First-principles data

Ba2Sc2Sb2P [I4/mmm], neutral P-on-Sb antisite, 35-atom cell | GGA-PBEsol | average DOS within approximately ±0.4 eV of the Fermi level: 0.765 states/eV per atom
orthorhombic Bi3S6Si [Cmc21], Ga_Si center, 1 in 4 | rVV10 | average DOS within approximately ±0.4 eV of the Fermi level: 0.315 states/eV per atom